{"formula": "monoclinic intermetallic Pd3AuCu(001) surface", "sg": "C2/c, #15", "case": "6.7 Å film", "xc": "SevenNet-0 (machine-learned potential)", "E_surf [J m-2]": 1.23}
{"formula": "half-Heusler AuBiCa(110) surface", "case": "4.8 Å film", "xc": "r2SCAN meta-GGA", "valence band maximum below the vacuum level [eV]": 3.23}
{"formula": "Hf2Se3", "sg": "C2/c", "case": "(010) surface, 11.1 Å film", "xc": "DFT-LDA", "remark": "doubtful: it includes the strain energy of another functional's geometry", "E_surf [J m-2]": 0.80}
{"formula": "monoclinic titanium aluminum germanide (Ti8Al15Ge)", "sg": "C2, #5", "xc": "HSE06 hybrid DFT", "electronic density of states near the Fermi level (within about 0.4 eV) [states/eV per atom]": 0.348}
{"formula": "tetragonal intermetallic Rh2Pd", "sg": "I4/mmm, #139", "case": "Ni on the Rh site (Ni_Rh), 1 in 18", "xc": "DFT-LDA", "electronic density of states near the Fermi level (within about 0.4 eV) [states/eV per atom]": 1.672, "electron spin polarization in an energy window around EF [%]": -0.05, "total magnetic moment per cell [Bohr magnetons]": 0.404, "largest local magnetic moment (spin contribution) [Bohr magnetons]": 0.094}
{"formula": "cubic yttrium hexaboride(110) surface", "sg": "Pm-3m, #221", "case": "8.6 Å film", "xc": "r2SCAN+SOC", "WF [eV]": 5.25, "measured": "YB6 (Pm-3m): work function 2.22 eV (extrapolated to 0 K; increases linearly with temperature, thermionic emission)"}
{"formula": "Rb2SrSn2Se4", "sg": "C2/m", "xc": "PET-MAD-S 1.6 (machine-learned potential)", "cell volume per atom [Å³/atom]": 33.4}
{"formula": "rhombohedral titanium silver telluride (Ti3AgTe6)", "sg": "R-3, #148", "xc": "HSEsol", "computed VBM–CBM gap [eV]": 0.00}